First-principles data

DFT (PBEsol) gives a neutral hydrogen interstitial in SnGe5 (P3m1) (Ge-rich limit, 24-atom supercell) (remark: doubtful: it includes the strain energy of another functional's geometry) an E_form of 1.0 eV.
PET-OMat-S (machine-learned potential) gives a neutral nitrogen vacancy defect (next to 1 Sn and 3 Zn) in SnZnN2 (R3m) (vs. pure elements, 28 atoms/cell) an E_form of -0.3 eV.